Formula, Space group, System, Functional, Remark, Result
LaScPd2, "P4/mmm, No. 123", "(1 1 0) face, 11.9 Å film", PBEsol, -, average DOS within approximately ±0.2 eV of the Fermi level 0.903 states/eV per atom
Ti5Ru8Al3, "P2/m, No. 10", "V_Ru^0 (next to 6 Ru and 8 Ti), 32-atom cell", r2SCAN, -, "avg. 1NN radial relaxation around the defect (+ outward, − inward) -0.009 angstrom; max. displacement of host atoms 0.028 angstrom"
tantalum phosphide, "I4_1md, No. 109", "Nb_Ta, 5.56% Nb", HSE06, -, theoretical HOMO-LUMO gap 0.000 eV
Sc2S, P63mc, "neutral Sc vacancy (site 1 of 2), 24-atom cell, Sc-rich", r2SCAN, -, defect formation enthalpy ΔH_f 1.92 eV
La3SbO3, "C2/m, No. 12", "Ge_Sb, 25% Ge", PBEsol, doubtful, net spin magnetisation per cell 0.331 μB; maximum site-projected spin moment 0.104 μB
In4Sn3O12, "P1, No. 1", "Hg_In (site 3 of 4), 1 in 8", TM, -, net spin magnetisation per cell 1 μB; maximum site-projected spin moment 0.213 μB
Ga2BiSbO8, "Cmmm, No. 65", -, PBEsol, -, minimum optical phonon frequency ω_min at the Γ point (imaginary modes negative) 94.22 cm⁻¹
RuIr2Si2, "P-3m1, No. 164", -, PBEsol+DMFT, -, largest screened d-shell local moment in the paramagnetic phase 0.132 μB; largest instantaneous d-electron local moment 1.407 μB; mass enhancement factor 1.097
LaW2Si2C, "P4/mmm, No. 123", "Al_Si, 1 in 8", r2SCAN, -, average DOS within approximately ±0.4 eV of the Fermi level 0.413 states/eV per atom
ScCo4Sb2, "P4_2/mnm, No. 136", -, HSEsol, -, net magnetic moment μ 0.96 μ_B/atom
TiPtSi, "P6_3mc, No. 186", "V_Si^0, 36-atom cell, from the pure elements", PBEsol, -, defect formation enthalpy ΔH_f 3.28 eV
Ni3Au2In2, "R-3m, No. 166", "(0001) face, 20.0 Å film", HSEsol, doubtful: it includes the strain energy of another functional's geometry, E_surf 1.23 J m-2
YIrSn, "Pnma, No. 62", "(0 0 1) face, 11.9 Å film", HSE06, -, average DOS within approximately ±0.2 eV of the Fermi level 0.511 states/eV per atom
CaZn2AlSi, -, "(100) film, about 12 Å thick ({100} on the underlying tetragonal axes)", HSEsol+SOC, -, theoretical band gap 0.00 eV
MgIn2, "C2/c, No. 15", "(0 0 1) face, 6.9 Å film", HSE06, doubtful, average DOS within approximately ±0.2 eV of the Fermi level 0.556 states/eV per atom
La2PtGe3, "Pmm2, No. 25", -, PBEsol, -, average DOS within approximately ±0.4 eV of the Fermi level 0.476 states/eV per atom
GaPSe4, P-42c, -, r2SCAN, -, theoretical widest band gap in the vicinity of the Fermi level 1.837 eV; theoretical HOMO-LUMO gap 1.837 eV
MoRh3Al2, P4/mmm, "(110) surface, 8.1 Å film", LDA, doubtful: it includes the strain energy of another functional's geometry, E_surf 2.59 J m-2
Ca2ZnO3, "Immm, No. 71", "V_O^0 (site 2 of 2), 30-atom cell, from the pure elements", PBEsol, -, defect formation enthalpy ΔH_f 5.31 eV
MnFeB3, "Cmcm, No. 63", "(0 0 1) face, 5.9 Å film", HSE06, -, average DOS within approximately ±0.2 eV of the Fermi level 0.220 states/eV per atom; degree of spin polarisation around E_F -5.64 %; maximum site-projected spin moment 3.420 μB
Ba2LaTaO6, "R-3, No. 148", "Au_Ta, 1 in 4", HSE06, -, energy of substitution 11.68 eV
Y6AsSb5, "C2/m, No. 12", "V_Sb^0 (site 1 of 3), 36-atom cell", r2SCAN, -, average DOS within approximately ±0.4 eV of the Fermi level 0.214 states/eV per atom
Rh2Au3Zn4, "P-3m1, No. 164", "V_Au^0 (next to 3 Au, 4 Rh and 7 Zn), 36-atom cell, from the pure elements", MS-PBEl, doubtful: it includes the strain energy of another functional's geometry, defect formation enthalpy ΔH_f 0.91 eV
GeSi5, "Pmn2_1, No. 31", "Ga_Ge, 1 in 4", HSE06, -, theoretical widest band gap in the vicinity of the Fermi level 0.617 eV; theoretical HOMO-LUMO gap 0.000 eV